Relaxed structures from a DFT study of Ge on Si's site near the interface of SiO2 on Si0.75Ge0.25(001) strained to Si

They can include metastable forms and reference structures, such as a clean host or a free molecule. Learned potentials proposed many of the starting structures, and made any amorphous part.

A periodic cell (Ge41H12O138Si225), relaxed in HSE06:
416
Lattice="10.8886 10.8886 0 -10.8886 10.8886 0 0.5327 0.1803 30.2467" pbc="T T T"
O -8.059 8.19 0.173
O 2.827 8.189 0.188
O -2.555 2.705 0.283
O -2.56 13.597 0.272
Si 1.67 7.095 0.624
Si -6.937 9.312 0.64
Si -6.469 15.02 0.648
Si 1.674 17.983 0.611
Si 3.953 9.304 0.658
Si 1.304 12.104 0.72
Si -9.595 12.155 0.717
Si 4.419 15.015 0.657
Si -3.428 7.354 0.809
Si -1.732 9.072 0.795
Si -3.629 12.444 0.77
Si 7.259 12.448 0.786
Si -1.435 14.661 0.839
Si -3.416 18.262 0.795
Si -1.73 19.998 0.768
Si -1.439 3.774 0.861
Si 2.834 5.419 1.871
Si 2.835 16.312 1.87
Si -2.56 5.506 2.01
Si -5.3 8.198 1.963
Si 0.108 8.186 2.005
Si 5.598 8.194 1.968
Si -8.056 10.914 1.981
Si 2.847 10.905 2.006
Si -2.552 16.401 1.988
Si 0.107 19.088 1.977
Si -2.584 10.843 2.105
Si 8.305 10.848 2.117
Si -5.201 13.647 2.054
Si 5.686 13.648 2.068
Si 0.07 2.604 2.183
Si 0.078 13.483 2.157
Si 1.52 4.064 3.325
Si -6.677 6.78 3.279
Si 4.216 6.776 3.278
Si -6.67 12.289 3.325
Si 4.224 12.287 3.341
Si 1.519 14.947 3.313
Si -3.888 4.135 3.417
Si -1.178 6.792 3.402
Si -9.406 9.544 3.352
Si -4.023 9.547 3.415
Si 1.484 9.539 3.367
Si 6.867 9.547 3.421
Si -3.883 15.027 3.399
Si -1.176 17.69 3.383
Si -1.257 12.171 3.51
Si 9.629 12.171 3.526
Si -8.011 8.169 4.671
Si -2.584 8.182 4.721
Si 2.882 8.163 4.677
Si -8.003 13.64 4.72
Si 2.882 13.642 4.721
Ge -5.341 16.33 4.748
Si -2.58 19.069 4.719
Si -2.569 2.748 4.794
Ge 0.158 5.397 4.771
Ge 0.132 10.822 4.841
Ge -5.371 10.911 4.787
Ge 5.522 10.909 4.798
Si -2.566 13.638 4.779
Ge 0.157 16.289 4.755
Ge 5.542 16.335 4.753
Ge 0.136 21.706 4.842
Ge 1.545 6.822 6.143
Si -6.723 9.503 6.14
Si 4.167 9.5 6.145
Ge 1.542 17.71 6.135
Si -1.215 4.053 6.184
Ge -3.938 6.836 6.155
Si -1.269 9.478 6.19
Ge -9.362 12.277 6.157
Ge -3.949 12.293 6.176
Ge 1.524 12.279 6.158
Ge 6.939 12.291 6.188
Si -1.215 14.945 6.172
Si -6.686 14.964 6.156
Si 4.198 14.966 6.158
Ge -3.936 17.722 6.151
Si -1.267 20.363 6.19
Si -2.573 5.423 7.523
Si 2.883 5.437 7.548
Si -5.342 8.196 7.531
Si 0.12 8.151 7.531
Si 5.55 8.192 7.532
Si -8.033 10.867 7.535
Si -2.588 10.88 7.547
Si 2.854 10.867 7.535
Si -5.332 13.644 7.548
Si -2.572 16.31 7.519
Si 2.879 16.328 7.547
Si 0.12 19.037 7.531
Si 0.131 2.721 7.564
Si 8.304 10.877 7.551
Si 0.129 13.614 7.559
Si 5.553 13.646 7.551
Si 1.523 4.062 8.893
Si -1.234 6.791 8.878
Si 4.209 6.83 8.909
Si -3.965 9.531 8.893
Si 1.486 9.507 8.882
Si 6.925 9.528 8.894
Si -6.698 12.27 8.866
Si -1.25 12.26 8.912
Si 4.189 12.27 8.867
Si 9.641 12.257 8.916
Si -3.929 14.966 8.893
Si 1.52 14.953 8.892
Si 6.959 14.967 8.895
Si -1.234 17.678 8.876
Si 4.207 17.721 8.908
Si 1.486 20.394 8.881
Si -2.59 8.157 10.219
Si -2.59 19.043 10.219
Ge 0.124 5.406 10.266
Si 2.851 8.195 10.276
Ge -5.356 10.913 10.265
Ge 0.113 10.859 10.283
Ge 5.532 10.912 10.264
Si -8.001 13.621 10.27
Si -2.588 13.631 10.294
Si 2.885 13.621 10.268
Si 8.3 13.63 10.294
Ge -5.305 16.326 10.282
Ge 0.122 16.294 10.267
Ge 5.582 16.328 10.281
Si 2.85 19.084 10.277
Ge 0.115 21.744 10.286
Si -1.287 9.474 11.633
Si 9.601 9.472 11.632
Si -1.23 4.065 11.691
Ge -3.911 6.829 11.693
Ge 1.515 6.79 11.679
Si -6.724 9.57 11.67
Si 4.165 9.57 11.67
Ge -9.352 12.253 11.672
Ge -3.998 12.305 11.707
Ge 1.534 12.253 11.672
Ge 6.892 12.303 11.707
Si -6.663 14.956 11.68
Si -1.231 14.954 11.692
Si 4.224 14.955 11.677
Ge -3.911 17.716 11.695
Ge 1.513 17.679 11.679
Si 0.149 2.717 13.032
Si 0.048 8.112 13.005
Si -5.34 8.236 12.985
Si 5.549 8.237 12.986
Si -2.657 10.817 12.979
Si 8.232 10.816 12.979
Si 0.148 13.605 13.033
Si 0.044 18.999 13.006
Si -2.552 5.426 13.086
Si 2.919 5.423 13.063
Si -8.028 10.9 13.127
Si 2.861 10.9 13.126
Si -2.552 16.314 13.089
Si 2.918 16.31 13.06
Si -5.359 13.675 13.161
Si 5.529 13.675 13.157
Si -1.277 12.177 14.236
Si 9.613 12.176 14.234
Si 1.424 9.436 14.312
Si 1.421 20.325 14.308
Si 1.555 4.047 14.391
Si 4.263 6.887 14.36
Si -4.013 9.526 14.409
Si 6.877 9.524 14.411
Si 1.555 14.934 14.39
Si 4.262 17.773 14.356
Si -1.248 6.804 14.482
Si 4.175 12.309 14.549
Si -3.914 15.022 14.492
Si 6.975 15.022 14.488
Si -1.25 17.692 14.485
Si -6.715 12.309 14.551
Si 0.009 10.76 15.578
Si 10.897 10.758 15.579
Si 2.809 8.16 15.696
Si -2.515 13.534 15.68
Si 8.376 13.535 15.675
Si 2.803 19.043 15.687
Ge 0.205 5.413 15.786
Ge -5.119 5.747 15.828
Ge 5.77 5.75 15.833
Si -2.632 8.217 15.789
Si 8.255 8.215 15.795
Ge 0.203 16.298 15.785
Si 3.011 2.97 15.938
Ge -5.312 10.914 15.887
Ge 5.579 10.918 15.886
Si 3.012 13.858 15.937
O 1.061 0.89 16.308
O 1.062 11.78 16.305
Si -0.818 3.627 16.949
Si -0.818 14.514 16.951
Si 4.201 4.605 17.065
Si 1.81 6.573 17.103
Si -6.935 9.61 17.075
Si 3.961 9.62 17.084
Si -1.483 9.758 17.069
Si 9.406 9.757 17.071
Si -3.595 12.053 17.13
Si 7.297 12.057 17.127
Si 4.201 15.494 17.065
Si 1.807 17.459 17.099
Si 0.798 2.021 17.437
O 2.306 2.632 17.437
Si 0.8 12.91 17.436
O 2.308 13.521 17.436
Ge -3.959 7.184 17.493
Ge 6.928 7.186 17.503
O 3.02 5.605 17.63
O -2.524 10.909 17.624
O 8.365 10.911 17.623
O 3.02 16.495 17.628
H -7.867 10.538 17.77
H 3.027 10.551 17.771
H -1.265 4.008 18.3
O -5.871 14.872 18.327
H -1.26 14.899 18.302
O 5.017 14.875 18.329
O 1.093 7.217 18.412
O -0.901 8.965 18.38
O -4.086 12.916 18.424
O 6.805 12.92 18.419
O 1.088 18.103 18.407
O -0.903 19.854 18.384
Si -5.564 8.57 18.602
Si 5.33 8.581 18.616
O 0.293 1.257 18.768
O 0.297 12.144 18.767
O -3.349 4.487 19.144
Si -0.263 7.683 19.144
Si -4.573 14.305 19.09
Si 6.315 14.306 19.091
O -3.346 15.373 19.139
Si -0.261 18.573 19.147
O -1.302 6.429 19.178
O -1.305 17.323 19.194
Si -2.88 6.036 19.37
O -4.987 9.875 19.432
Si -2.881 16.921 19.381
O 5.924 9.87 19.459
O -6.132 7.547 19.759
O 4.742 7.558 19.762
Si 0.027 1.274 20.356
Si 0.024 12.163 20.353
O 0.149 8.17 20.628
O -5.054 14.014 20.587
O 5.834 14.004 20.586
O 0.165 19.062 20.626
O -1.562 12.111 20.727
O 9.333 12.101 20.74
O 0.667 2.639 20.898
Si -5.272 10.436 20.928
O 0.669 13.524 20.899
O -3.14 6.346 20.954
Si 5.642 10.424 20.96
O -10.184 10.811 20.953
O 0.689 10.808 20.953
O -6.261 11.705 20.998
O 4.651 11.692 21.03
O -3.144 17.212 20.969
O 3.251 3.007 21.238
O 3.255 13.873 21.244
Si -6.321 7.696 21.365
Si 4.561 7.691 21.37
Si -6.184 13.258 21.449
O -3.864 10.918 21.521
Si 4.714 13.25 21.461
O 1.583 4.998 21.642
Si 0.029 9.468 21.581
O 7.047 10.901 21.567
O 1.597 15.875 21.648
Si 0.056 20.356 21.585
O 3.038 7.294 21.728
O 3.05 18.17 21.721
Si 1.777 3.38 21.795
O -5.971 9.231 21.762
O 4.938 9.214 21.785
O -1.552 9.738 21.819
O 9.366 9.733 21.843
Si -2.315 11.163 21.815
Si 8.599 11.155 21.844
Si 1.783 14.256 21.798
O -5.345 6.725 22.199
O 5.523 6.691 22.185
Si -3.856 6.142 22.396
Si -3.873 17.018 22.407
Si 2.318 6.109 22.558
Si 2.337 16.987 22.558
O -3.902 4.584 22.849
O -3.913 15.467 22.888
O 0.755 9.194 22.985
O -5.681 13.435 22.977
O 5.218 13.448 22.987
O 0.804 20.078 22.979
O 1.52 2.849 23.294
O -2.206 11.844 23.265
O 8.738 11.838 23.292
O 1.519 13.724 23.295
O 3.456 5.288 23.36
O 3.482 16.17 23.353
O -3.141 6.977 23.584
O -3.181 17.885 23.586
O 1.319 6.736 23.651
O 1.345 17.617 23.658
Si -4.701 14.402 23.829
Si 6.214 14.42 23.815
H 1.95 3.27 24.042
H 1.964 14.123 24.046
Si 0.656 8.112 24.173
Si 0.669 18.992 24.161
O -0.87 18.69 24.45
O -0.867 7.807 24.527
Si -2.875 12.065 24.708
Si 8.089 12.124 24.732
O -3.704 13.453 24.672
O 7.226 13.487 24.651
Si 3.906 5.141 24.891
Si -2.303 7.252 24.939
O -5.582 15.242 24.896
O 5.356 15.275 24.888
Si 3.935 16.025 24.884
Si -2.303 18.17 24.913
O -3.818 10.792 25.098
O 7.158 10.859 25.174
O 1.388 8.685 25.472
O 2.773 15.109 25.546
O 1.353 19.554 25.491
O 2.719 4.251 25.552
O 4.064 6.59 25.567
O 4.047 17.467 25.578
O -2.152 16.786 25.748
O -2.148 5.856 25.759
O -1.66 12.175 25.764
O 9.317 12.359 25.753
O -2.975 8.391 25.882
O 7.961 8.434 25.87
O -5.494 8.832 25.991
O 5.44 8.847 25.969
Si -4.055 9.57 26.142
H -8.05 10.61 26.125
H 2.827 10.653 26.131
Si 6.873 9.598 26.158
O 0.819 13.574 26.334
O 0.758 2.708 26.413
Si -6.378 7.659 26.686
Si 4.536 7.683 26.662
Si -8.762 9.45 26.671
Si 2.143 9.469 26.661
Si 2.055 14.476 26.842
Si -0.738 2.26 26.881
Si 2.03 3.597 26.857
Ge -0.762 13.107 26.894
O -1.532 3.64 27.218
Si -1.913 5.221 27.229
O -1.623 14.578 27.21
Si -1.93 16.167 27.223
O -7.688 8.387 27.299
O 3.235 8.422 27.276
O -3.98 10.223 27.629
O 3.131 13.543 27.591
O -7.752 13.554 27.567
O 6.915 10.207 27.664
O 5.32 15.044 27.68
O -5.558 15.065 27.673
O 1.62 4.797 27.843
O -5.523 6.835 27.798
O 5.359 6.861 27.795
O 1.076 9.943 27.781
O 1.604 15.682 27.803
O 1.061 20.859 27.774
O -0.701 6.051 27.942
O -0.697 16.968 27.932
O 5.36 12.349 28.026
O -5.526 12.363 28.009
O -3.283 5.406 28.056
O 10.334 12.093 28.104
O -3.291 16.373 28.059
O -0.54 12.046 28.247
Si -6.311 13.749 28.263
Si 4.573 13.733 28.283
Si 6.028 16.349 28.351
Si -4.868 16.379 28.35
Si -4.735 11.14 28.728
Si 0.576 5.55 28.811
Si 11.008 10.785 28.803
Si 6.155 11.133 28.751
Si 0.577 16.438 28.788
Si 0.148 10.707 28.857
O 9.912 9.766 29.436
O 1.388 6.739 29.541
O -0.951 9.674 29.455
O 1.402 17.611 29.529
H -3.159 7.301 29.619
O -5.768 10.201 29.552
O 5.118 10.199 29.572
H -3.169 18.218 29.609
O -3.658 11.83 29.706
O 7.227 11.832 29.727
O -6.49 14.061 29.842
O 0.006 15.362 29.837
O 0.011 4.484 29.873
H 2.368 13.18 29.938
O 4.389 14.052 29.86
H 2.385 2.386 29.992
O -5.107 16.276 29.956
O 5.791 16.257 29.957
O -9.929 11.25 30.097
O 0.994 11.127 30.166
